When Y2RuNi (Fm-3m) is calculated with r²SCAN+rVV10, the cell volume per atom is 19 Å^3/atom. We ran PET-OMat-S (machine-learned potential) on a neutral S vacancy in MgPbSSe (P2/m) (32-atom cell, from the pure elements) and found that its formation enthalpy is 2.4 eV. We ran GGA-PBEsol on Si substituting for Ge in Ca3GeN (Pm-3m) (1 in 8) and found that its electronic density of states near the Fermi level (within about 0.4 eV) is 0.675 states/eV per atom. When selenium replacing fluorine (Se_F) (2-fold site) in a sheet of PtOF2 (1 out of 16) is calculated with HSE, the a is 4.937 Å, the length of lattice vector b is 5.002 Å, the out-of-plane distance between the outermost atoms is 5.770 Å, the average distance from the dopant site to its 2 nearest neighbors is 2.370 Å and the per-atom area change ΔA/A0 is 1.576 %. When TaNb5Ga2N2 (Amm2) is calculated with r²SCAN+SOC (remark: doubtful: it includes the strain energy of another functional's geometry), the mixing enthalpy with respect to Cmcm Ta3GaN and Cmcm Nb3GaN is -2.550 meV atom⁻¹. We ran GGA-PBEsol on N substituting for O (site 3 of 3) in Y2ZrO5 (C2/c) (1 in 20) and found that its total magnetization of the cell is 1 μB and its highest spin moment of any atom is 0.646 μB. When Ca2MgAu3Al4 (P-4m2) is calculated with HISS, the electronic density of states near the Fermi level (within about 0.4 eV) is 0.406 states/eV per atom. We ran r²SCAN on Cs2Mg2Zn6AsP5 (Fmm2) and found that its formation energy from the elements is -0.5 eV atom⁻¹. We ran TASK on MgAu4CuAl2 (R-3m) (remark: doubtful) and found that its electronic density of states near the Fermi level (within about 0.4 eV) is 0.233 states/eV per atom. When ZrNb2Pt (Ama2) is calculated with r²SCAN, the computed E_gap is 0.0 eV. We ran HSE on NiCuAl2 (Fm-3m) and found that its electronic density of states near the Fermi level (within about 0.2 eV) is 0.178 states/eV per atom and its average vF is 13.07 10⁵ m/s. When LaY3Lu2N6 (C2) is calculated with r²SCAN+rVV10, the cell volume per atom is 15 Å^3/atom.